Computed values

We ran LDA on the trigonal PtCu2 (10-10) surface (P-3m1, no. 164) (11.6 Å film) and found that its E_vac − EF is 5.3 eV.